First-principles data

SevenNet-0 (machine-learned potential) predicts that a neutral Nb-on-Rh antisite in Nb6RhAu [Pm-3] (32-atom cell, from the pure elements) has a formation energy E_f of 0.8 eV.
PET-MAD-S 1.6 (machine-learned potential) predicts that a neutral Pd interstitial in In2Pd [I4/mcm] (24-atom cell, In-rich) has a formation energy E_f of 1.4 eV.
DFT (r2SCAN) gives a neutral P monovacancy in Ag3Cs3P2 [R-3m] (32-atom cell, from the pure elements) a formation energy E_f of 2.8 eV.
DFT (LDA) predicts that a neutral Ru monovacancy in Pd2Rh5Ru [I4/mmm] (32-atom cell, from the pure elements) (remark: doubtful: it includes the strain energy of another functional's geometry) has a formation energy E_f of 2.5 eV.
WC predicts that a neutral Al-on-Pt antisite in RhPtNiAl3 [P4mm] (24-atom cell, from the pure elements) (remark: doubtful: it includes the strain energy of another functional's geometry) has a formation energy E_f of 2.1 eV.
SevenNet-0 (machine-learned potential) gives a neutral O interstitial in Ag2Pt5Mg [C2/m] (32-atom cell, from the pure elements) a formation energy E_f of 0.4 eV.
WC gives a neutral Pd monovacancy (site 1 of 2) in In6Pd6Ca [C2/m] (26-atom cell, from the pure elements) (remark: doubtful: it includes the strain energy of another functional's geometry) a formation energy E_f of 1.6 eV.
SevenNet-0 (machine-learned potential) predicts that a neutral H interstitial in SnGa2La5 [I4/mcm] (32-atom cell, from the pure elements) has a formation energy E_f of -0.9 eV.
DFT (r2SCAN) predicts that a neutral K monovacancy in potassium bismuth sulfide [P-3m1] (36-atom cell, from the pure elements) has a formation energy E_f of 3.2 eV.
DFT (LDA) gives a neutral Se monovacancy (site 1 of 4) in Sn3Ge5Se5Te3 [Cm] (32-atom cell, from the pure elements) (remark: doubtful: it includes the strain energy of another functional's geometry) a formation energy E_f of 2.1 eV.
hybrid DFT (HSE06) predicts that a neutral H interstitial in TiBaN2 [P4/nmm] (32-atom cell, from the pure elements) (remark: doubtful: it includes the strain energy of another functional's geometry) has a formation energy E_f of 1.0 eV.
DFT (r2SCAN) gives a neutral Na-on-Tl antisite in TlNa2As [P2_1/m] (32-atom cell, from the pure elements) a formation energy E_f of -0.2 eV.
PET-MAD-S 1.6 (machine-learned potential) gives a neutral Cu-on-Ag antisite (site 2 of 3) in Ag6Cu [I4/mmm] (35-atom cell, Cu-rich) a formation energy E_f of 0.4 eV.
SevenNet-0 (machine-learned potential) gives a neutral Au interstitial in AuPd5Sr8 [I-4] (28-atom cell, from the pure elements) (remark: doubtful: the cell, or its vacuum, may be too small for this result) a formation energy E_f of -0.4 eV.
DFT (LDA) predicts that a neutral Te-on-Ge antisite (site 2 of 3) in Sn2Ge3SeTe4 [Cm] (30-atom cell, from the pure elements) (remark: doubtful: it includes the strain energy of another functional's geometry) has a formation energy E_f of 1.2 eV.
rVV10 predicts that a neutral Zr vacancy (next to 6 S) in Hf3Zr2S6Se4 [P3m1] (45-atom cell, from the pure elements) has a formation energy E_f of 7.0 eV.